Calculated properties

Formula  System  Theory  Work function [eV]
bare Mo(110) surface  full inhibitor layer of diethyl sulfide (bound by Et2S → C2H5S* + C2H5*), inhibitor coverage 2.6 nm⁻² (molecules), 1.54 nm² cell  r2SCAN+rVV10  2.65